First-principles data

At the r2SCAN+rVV10 level, the reaction O-In(NMe2)2* + H2O → O-In(NMe2)(OH)* + HNMe2 (co-reactant's ligand exchange; following O-H* + In(NMe2)3 → O-In(NMe2)2* + HNMe2; the grafted In is bonded to one O and one OH of the surface) on (101) face of α-cristobalite (SiO2) bearing 4.9 single silanols (≡Si–OH) per square nanometre (simulation cell of area 1.63 nm²) (remark: the starting surface has a lower form) shows a change in zero-point energy from the adsorbed initial state to the transition state of -0.04 eV, a ZPE correction to the TS energy (relative to separated reactants) of 0.07 eV, a zero-point energy correction to the adsorption energy before reaction of 0.11 eV and a zero-point contribution to the reaction energy, with reactants and products each at infinite separation of 0.08 eV.
At the r2SCAN+rVV10 level, the etch step (*Ge)GeHF2 → *GeF + GeHF(g) (GeHF leaving) on (111) surface of germanium with every outermost atom terminated by a single hydrogen atom (in-plane cell area of 1.25 nm²) (remark: the saddle covers only part of the step) shows a ΔE_ZPE‡ of -0.05 eV.
According to r2SCAN+rVV10, the reaction O-H* + TaCl5 → O-TaCl4* + HCl (first ligand exchange) on amorphous HfO2 with an areal OH density of 6.7 groups/nm² (surface supercell of 1.19 nm²) (remark: one patch of a glass that a learned potential made; the saddle covers only a later part of the step; the saddle may be that of another motion) has a zero-point contribution to the activation energy from an intermediate of -0.03 eV and a ZPE correction to the transition state energy, referenced to the separated reactants of 0.02 eV.
At the r2SCAN+rVV10 level, the etch step (*Ge)2SiCl2 + Cl(g) → (*Ge)SiCl3 + *Ge• (Cl• breaking the Si-Ge back bond, from the Si side; once the site has reacted with 1 Cl2) on Si0.5Ge0.5(100)-2×1 capped with one Cl per dimer atom (1.22 nm² cell, Si site starting with 2.03 and 2.09 Å bonds to Cl and 2.37 and 2.43 Å bonds to Ge) (remark: includes the strain of a crowded layer; one random arrangement of the alloy; the saddle covers only a later part of the step; the saddle may be that of another motion) shows a ZPE(TS) − ZPE(adsorbed state) of 0.00 eV.
At the r2SCAN+rVV10 level, the etch step (*F)(*O)2(*OH)GaF2 → the surface without it + GaF3(g) (GaF3 leaving; once the site has reacted with 3 HF) on clean (010)-oriented β-Ga2O3 surface (in-plane cell area of 1.37 nm²) (remark: it's only for a move to another site; the saddle may be that of another motion; the surface is metastable, as it has a lower form) shows a ΔE_ZPE‡ of -0.03 eV.
At the r2SCAN+rVV10 level, the etch step (*F)(*P)(*PF)2InF2 → the surface without it + InF3(g) (InF3 leaving; once the site has reacted with 3 F2) on bare (110) facet of InP (cell area 1.47 nm²) (remark: it's only for a move to another site; the saddle may be that of another motion) shows a ZPE(TS) − ZPE(IS) of -0.01 eV.
According to r2SCAN+rVV10, the reaction In(CH3)2* → InCH3* + CH3* (decomposition of an adsorbed fragment; the group's CH3 moves to a surface Ga atom that is three or more bonds from its site, and its In atom bonds to a surface Ga atom that is three or more bonds from its site) at two bonded surface atoms (Ga-CH3 and P-In(CH3)2) on otherwise bare GaP(110) (surface supercell of 1.25 nm²) has an E_ZPE(TS) − E_ZPE(initial state) of 0.00 eV and a change in the calculated reaction energy on including ZPE of 0.01 eV.
At the r2SCAN+rVV10 level, the reaction O-TiCl3* + H2O → O-TiCl2(OH)* + HCl (co-reactant's ligand exchange; following O-H* + TiCl4 → O-TiCl3* + HCl; the grafted Ti is bonded to one O and two OH of the surface) on hydroxylated α-Al2O3(0001), with 15.3 bridging OH per nm² (1.37 nm² cell) shows a change in zero-point energy from the adsorbed initial state to the transition state of -0.01 eV, a ZPE correction to the TS energy (relative to separated reactants) of 0.08 eV, a zero-point energy correction to the adsorption energy before reaction of 0.09 eV and a zero-point contribution to the reaction energy, with reactants and products each at infinite separation of -0.07 eV.
At the r2SCAN+rVV10 level, the reaction Si3H8(g) → Si2H5* + SiH3* (dissociative adsorption; Si2H5 goes to the Si adatom and SiH3 to the Si rest atom) at an adatom and the nearest rest atom (bare Si and bare Si) on clean Si(111)-2×2 adatom model (simulation cell of area 1.54 nm²) shows a change in zero-point energy from the adsorbed initial state to the transition state of -0.01 eV, a ZPE correction to the TS energy (relative to separated reactants) of 0.00 eV, a zero-point energy correction to the adsorption energy before reaction of 0.01 eV and a ΔZPE_rxn (separated reactants → product) of 0.05 eV.
According to r2SCAN+rVV10, the reaction O-H* + SiH3(NiPr2) → O-SiH3* + HNiPr2 (first ligand exchange) on AlN(10-10), with one OH on each top Al and one H on each top N (0.93 nm² cell) (remark: the saddle may be that of another motion) has a change in activation energy on including ZPE, with the adsorbed state as the initial state of 0.03 eV and a ZPE correction to the transition state energy, referenced to the separated reactants of 0.05 eV.
At the r2SCAN+rVV10 level, the etch step (*N)SiF3 + HF(g) → *NH + SiF4(g) (HF breaking the last Si-N back bond; once the site has reacted with 2 HF) on a-Si3N4 (NH2 areal density = 4.3 nm⁻², NH areal density = 4.3 nm⁻²) (four-coordinate Si site, Si-F = 1.57/1.58/1.59 Å and Si-N = 1.68 Å in the initial state, 1.68 Å bond dissociates, 1.16 nm² periodic cell) (remark: one patch of a glass that a learned potential made; one site of one small amorphous model; the reference surface relaxed to a lower form; the surface is metastable, as it has a lower form) shows a ΔE_ZPE, adsorbed reactant to TS of 0.00 eV, a zero-point energy correction to the TS energy with respect to the isolated reactants of 0.06 eV and a ZPE correction to the reactant adsorption energy of 0.06 eV.